First-principles data

Sr on Hf's site next to Sr on Hf's site in HfZrO4 (Pc) (polar orthorhombic phase, Hf and Zr in alternate (001) planes, charge -1, spin 1/2, about C1 symmetry, nucleus: Zr with 7 O at 2.03 to 2.38 Å, 2.11 Å from the atom with the most spin) was studied in PBEsol on HSE06 geometries (remark: this charge is never the stable one; the isotropic part is numerically unsure by about 3 MHz; the isotropic part lacks core polarization), where its a_iso(⁹¹Zr) equals 10.3 MHz.
A nitrogen substitutional on oxygen adjacent to an aluminum substitutional on zirconium (N_O–Al_Zr) in m-zirconium(IV) oxide (charge +3, spin 1/2, on the O site with 3 Zr at a mean 2.09 Å, about C1 symmetry, nucleus: Zr with 6 O at 2.01 to 2.28 Å and 1 N at 2.86 Å, 2.86 Å from the atom with the most spin) was studied in HSE06 (remark: the isotropic part is numerically unsure by about 3 MHz; the isotropic part lacks core polarization), where its a_iso(⁹¹Zr) equals 4.21 MHz.